When monoclinic SnFr4Po2Se (Cm) is calculated with r²SCAN+rVV10, the ΔEf is -0.9 eV/atom. When CsLaMn4N4 (P4/mmm) is calculated with r2SCAN, the D_calc is 6.15 g cm⁻³, the E_compound − E_competing phases is 190 meV/atom, the E_coh per atom is 4.21 eV/atom and the DOS at EF is 0.40 per eV per atom.